Calculated properties

We ran r²SCAN+rVV10 on the band of the antisymmetric C-H stretch of CH3 bonded to Si (6 modes per cell) at the reacting site before the step O-SiMe3* + [AlMe2(OiPr)]2 → O-Al2Me3(OiPr)2* + SiMe4 (earlier: SiMe3(NMe2) binds at O-H and loses NMe2 as HNMe2) on α-cristobalite SiO2(101) with 4.9 single silanols per nm² (1.6 nm² cell) (remark: such values missed their lab check in r2SCAN+rVV10) and found that its harmonic vibrational frequency (intensity-weighted average) is 3094 cm^-1, its anharmonic frequency (Morse estimate) is 2968 cm^-1 and its harmonic wavenumber ν̃ of the deuterated analogue (D instead of H) is 2288 cm^-1.